Sr2LuS3 [P-3m1]
functional: r2SCAN
width of the transparency window above the lowest plasmon: 2.01 eV
photon-energy span of the hyperbolic band: 0.39 eV
CIELAB chroma C*ab: 32
CIELAB lightness: 27
CIE a*: 30
colour coordinate b*: -10

Ba3Sn2SbO9 [P-3m1]
functional: r2SCAN
width of the transparency window above the lowest plasmon: 3.61 eV
photon-energy span of the hyperbolic band: 0.34 eV
CIELAB chroma C*ab: 14
CIELAB lightness: 24
CIE a*: 9
colour coordinate b*: -10

Na7Ca2Pd [P4/mmm]
functional: r2SCAN
width of the transparency window above the lowest plasmon: 0.05 eV
photon-energy span of the hyperbolic band: 0.00 eV
CIELAB chroma C*ab: 7
CIELAB lightness: 94
CIE a*: -1
colour coordinate b*: 7

CaCu3Se3 [P6_3/mmc]
functional: r2SCAN
width of the transparency window above the lowest plasmon: 0.50 eV
photon-energy span of the hyperbolic band: 0.40 eV
CIELAB chroma C*ab: 12
CIELAB lightness: 47
CIE a*: 4
colour coordinate b*: -11

Li3CuS8 [R-3]
functional: r2SCAN
width of the transparency window above the lowest plasmon: 0.45 eV
photon-energy span of the hyperbolic band: 0.00 eV
CIELAB chroma C*ab: 23
CIELAB lightness: 32
CIE a*: 7
colour coordinate b*: -22

Ga7N6 [R3m]
functional: r2SCAN
width of the transparency window above the lowest plasmon: 0.00 eV
photon-energy span of the hyperbolic band: 0.48 eV
CIELAB chroma C*ab: 3
CIELAB lightness: 51
CIE a*: -3
colour coordinate b*: -2

ordered Ta0.5Nb0.5S2 [R3m]
functional: r2SCAN
width of the transparency window above the lowest plasmon: 0.67 eV
photon-energy span of the hyperbolic band: 0.56 eV
CIELAB chroma C*ab: 11
CIELAB lightness: 57
CIE a*: 2
colour coordinate b*: -10

Sn2SbO6 [P42/mnm]
functional: r2SCAN+rVV10
width of the transparency window above the lowest plasmon: 0.32 eV
photon-energy span of the hyperbolic band: 0.00 eV
CIELAB chroma C*ab: 22
CIELAB lightness: 41
CIE a*: 7
colour coordinate b*: 20